First-principles data

Ag2HfZr (space group #35); DFT (LDA); calculated electronic band gap 0.00 eV
BPt2Sr (space group #153); DFT (r2SCAN); average DOS within approximately ±0.4 eV of the Fermi level 0.341 states/eV per atom
BaGaBO3F2 (space group P63/m), Y substituting for Ba, 1 in 6; TASK; calculated largest eigenvalue gap in the neighborhood of the Fermi level 6.857 eV; calculated electronic gap between occupied and empty levels 0.000 eV
Hf2Pd (space group Fd-3m), neutral Pd-on-Hf antisite (14-fold site), 24-atom cell, Hf-rich; DFT (r2SCAN); energy of formation 0.99 eV
BeCN2 (space group I-42d), (110) surface, 10.9 Å film; MACE-MPA-0+D3(BJ) (machine-learned potential); γ_surf 0.19 J/m²
chalcopyrite CuInS2 (space group #122), Cr_{In} defect, 1 of 8 replaced; N12; total magnetic moment per cell 2.998 μB; largest local spin magnetic moment μ_spin 2.926 μB
HfSnSe2Te2 (space group P-3m1), neutral Te-on-Sn antisite, 24-atom cell, from the pure elements; HSE06+D3(BJ) (remark: doubtful: it includes the strain energy of another functional's geometry); energy of formation 1.45 eV
CuMg4Rh (space group #97), (100) surface plane, 6.3 Å thick layer; DFT (PBEsol); electron work function 3.42 eV
CsSe2TeTl (space group #12), (010) surface plane, 10.7 Å thick layer; DFT (r2SCAN); E_vac − E_CBM 2.86 eV
C3HfMoTa2 (space group #160), Nb_{Ta} defect (site 1 of 2), 1 of 8 replaced; r²SCAN+SOC; average DOS within approximately ±0.4 eV of the Fermi level 0.271 states/eV per atom
AlO3Y (space group #62), Co_{Al} defect, 1 of 8 replaced; HISS; calculated largest eigenvalue gap in the neighborhood of the Fermi level 4.168 eV; calculated electronic gap between occupied and empty levels 4.168 eV; total magnetic moment per cell 4 μB; largest local spin magnetic moment μ_spin 3.229 μB
Hg3S2Se (space group Cm), neutral Hg vacancy (next to 3 S and 1 Se), 36-atom cell; DFT (r2SCAN); avg. 1NN radial relaxation around the defect (+ outward, − inward) -0.176 Å; largest displacement of a host atom 0.261 Å
CuGa2Rh4Zn (space group #123), In_{Ga} defect (site 2 of 2), 1 of 8 replaced; DFT (r2SCAN); substitutional energy 0.82 eV
AgCo2Ni (space group #99); DFT (r2SCAN) (remark: doubtful: it includes the strain energy of another functional's geometry); formation energy 0.20 eV/atom
O8PtS2 (space group #12), Sb_{Pt} defect, 1 of 4 replaced; RS-DDH; total magnetic moment per cell 1 μB; largest local spin magnetic moment μ_spin 0.373 μB
Ba4LaMg5 (space group #123), (110) surface plane, 11.8 Å thick layer; r²SCAN+SOC (remark: doubtful); average DOS within approximately ±0.2 eV of the Fermi level 1.130 states/eV per atom
C5MoTi4 (space group #166), N_{C} defect (site 1 of 3), 1 of 20 replaced; MACE-MPA-0 (machine-learned potential); substitutional energy -2.00 eV
Cd3Sb3Tl2 (space group #2), Pb_{Sb} defect (next to 3 Cd and 1 Sb), 1 of 12 replaced; vdW-DF-cx (remark: doubtful: it includes the strain energy of another functional's geometry); substitutional energy 0.66 eV
Ni7W (space group #187); vdW-DF-cx; average DOS within approximately ±0.4 eV of the Fermi level 1.282 states/eV per atom
SnTi2 (space group #194), Pd_{Sn} defect, 1 of 12 replaced; DFT (PBEsol); average DOS within approximately ±0.4 eV of the Fermi level 1.018 states/eV per atom
IrMnSnTi (space group #216); PET-OMat-S (machine-learned potential); lowest zone-centre optic mode frequency (negative when imaginary) 185.3 1/cm
FePd5Sb (space group P4/mmm); mBEEF; average DOS within approximately ±0.4 eV of the Fermi level 0.391 states/eV per atom; largest local spin magnetic moment μ_spin 3.607 μB
BaCoO8S2 (space group #12); DFT (PBEsol); formation energy -1.78 eV/atom
AsBi2Te (space group #166), (10-10) surface plane, 6.5 Å thick layer; DFT (PBEsol); electron work function 4.37 eV